Simulation summary

At the r²SCAN level, Sc4Ru2RhSn [R-3m] shows a zz component of the Ru electric-field-gradient tensor in its principal axis system of -1.96 ×10²¹ V/m², a (V_xx − V_yy)/V_zz at the Ru site of 0.00, a Ru NQCC (absolute value) of 21.8 MHz, a highest NQR transition frequency for Ru of 6.55 MHz, a zz component of the Rh electric-field-gradient tensor in its principal axis system of 2.52 ×10²¹ V/m² and a (V_xx − V_yy)/V_zz at the Rh site of 0.00.
At the r²SCAN level, YMnGa4 [Pmma] shows a zz component of the Y electric-field-gradient tensor in its principal axis system of 3.91 ×10²¹ V/m², a (V_xx − V_yy)/V_zz at the Y site of 0.06, a zz component of the Mn electric-field-gradient tensor in its principal axis system of -1.59 ×10²¹ V/m², a (V_xx − V_yy)/V_zz at the Mn site of 0.03, a Mn NQCC (absolute value) of 12.7 MHz and a highest NQR transition frequency for Mn of 3.82 MHz.
At the r²SCAN level, orthorhombic BaMgF4 [Cmcm] shows a zz component of the Ba electric-field-gradient tensor in its principal axis system of 8.70 ×10²¹ V/m², a (V_xx − V_yy)/V_zz at the Ba site of 0.38, a Ba NQCC (absolute value) of 49.6 MHz, a highest NQR transition frequency for Ba of 25.4 MHz, a zz component of the Mg electric-field-gradient tensor in its principal axis system of 1.69 ×10²¹ V/m² and a (V_xx − V_yy)/V_zz at the Mg site of 0.28.
According to r²SCAN, trigonal YbRu2O6 [P-31m] has a zz component of the Ru electric-field-gradient tensor in its principal axis system of -3.01 ×10²¹ V/m², a (V_xx − V_yy)/V_zz at the Ru site of 0.27, a Ru NQCC (absolute value) of 33.5 MHz, a highest NQR transition frequency for Ru of 9.90 MHz, a zz component of the O electric-field-gradient tensor in its principal axis system of -6.11 ×10²¹ V/m² and a (V_xx − V_yy)/V_zz at the O site of 0.38.